## InAgLaMg (space group F-43m)
r2SCAN results
lowest zone-center optical phonon frequency (negative if imaginary): 73.56 1/cm

## CuSrBaO2Se (space group I4/mmm)
PBEsol results
lowest zone-center optical phonon frequency (negative if imaginary): 86.10 1/cm

## Si4C3Ge (space group P-43m), at p = 6 GPa
PBEsol results
remark: metallic, and in good metals electrons carry most of the heat; the lattice part leaves out scattering by electrons, so may be too high
lowest zone-center optical phonon frequency (negative if imaginary): 195.5 1/cm
average lattice thermal conductivity at room temperature: 78.23 W/m-K
average κ_L at room temperature (isotopically pure): 92.99 W/m-K

## Au5Ag3 (space group Amm2)
EAM (force field) results
lowest zone-center optical phonon frequency (negative if imaginary): 51.47 1/cm

## tantalum monoarsenide (space group I41md), applied [001]–[110] shear of +1.5%
LDA results
lowest zone-center optical phonon frequency (negative if imaginary): 126.7 1/cm

## Cd3Mg2Se5 (space group I-4m2), +1% (001) biaxial strain
PBEsol results
lowest zone-center optical phonon frequency (negative if imaginary): 35.44 1/cm

## AgKRbAs (space group P21/m)
r2SCAN+D3(BJ)-ATM results
lowest zone-center optical phonon frequency (negative if imaginary): 60.00 1/cm
mean clamped-ion dielectric constant: 6.102
zero-frequency electronic refractive index (directional average): 2.470

## Hg3BeS2Se2 (space group Fmm2)
HSE06 results
lowest zone-center optical phonon frequency (negative if imaginary): 27.51 1/cm

## In2RhPd (space group Fm-3m)
LDA results
lowest zone-center optical phonon frequency (negative if imaginary): 110.4 1/cm

## AlGaInP3 (space group Cc)
MACE-MPA-0 (machine-learned potential) results
lowest zone-center optical phonon frequency (negative if imaginary): 73.13 1/cm

## SnZrHfS6 (space group R3)
r2SCAN+D3(BJ) results
lowest zone-center optical phonon frequency (negative if imaginary): 47.62 1/cm

## TlSbF6 (space group R-3m), +4.5% shear strain between [1-100] and [11-20]
PBEsol results
lowest zone-center optical phonon frequency (negative if imaginary): -31.48 1/cm
mean clamped-ion dielectric constant: 2.466
zero-frequency electronic refractive index (directional average): 1.570

## Ag2P2O7 (space group C2/m)
r2SCAN results
remark: doubtful: two programs disagree under PBEsol
lowest zone-center optical phonon frequency (negative if imaginary): 59.07 1/cm

## Ge5Si2C (space group Cmm2), at 8 GPa
r2SCAN results
lowest zone-center optical phonon frequency (negative if imaginary): 87.61 1/cm

## HgPb6Se7 (space group I4/mmm)
GFN1-xTB (tight binding) results
lowest zone-center optical phonon frequency (negative if imaginary): 12.38 1/cm

## SrLiP (space group P-6m2), +2.4% (11-20) biaxial strain
r2SCAN results
lowest zone-center optical phonon frequency (negative if imaginary): 112.4 1/cm